| crystal | symmetry | method | static index of refraction (electronic only) | high-frequency relative permittivity | index of refraction n for 589 nm light | optical birefringence (λ → ∞) | birefringence at 589 nm | optical absorption edge at 1 μm⁻¹ (direct transitions only) [eV] |
|---|---|---|---|---|---|---|---|---|
| RbHg2F | Cmcm | r²SCAN+rVV10 shifted to the HSE06 gap | 2.75 | 7.57 | 3.60 | 0.466 | 1.176 | 1.83 |